At the DFT-HSE06 level, TiCrN2 in C2/m (remark: doubtful) shows a highest spin moment of any atom of 2.655 Bohr magnetons.

At the DFT-HSE06 level, RuAgBi2O6 in R3 shows a highest spin moment of any atom of 1.714 Bohr magnetons.

At the DFT-HSE06 level, IrRb4O4 in #12 shows a highest spin moment of any atom of 1.433 Bohr magnetons.

According to DFT-PBEsol, FeAuF6 in R-3 (on the lattice of RuAuF6) has a highest spin moment of any atom of 3.450 Bohr magnetons.

According to DFT-HSE06, AuFeSr2P2 in #187 (remark: not the ground state) has a highest spin moment of any atom of 3.184 Bohr magnetons.

At the PBEsol0 level, FeLiF6 in #148 (+1.8% shear strain between [0001] and [11-20]) shows a highest spin moment of any atom of 2.550 Bohr magnetons, a total energy per atom referenced to zero strain of 0.223 meV atom⁻¹ and a σ_shear of 0.332 GPa.

At the DFT-HSE06 level, V3Mg2O8 in #186 shows a highest spin moment of any atom of 0.851 Bohr magnetons.

According to DFT (LDA), Mn3Mg3Se4Te2 in #156 (+3% biaxial strain in the (0001) plane, other dimensions held) (remark: not the ground state) has a highest spin moment of any atom of 4.852 Bohr magnetons.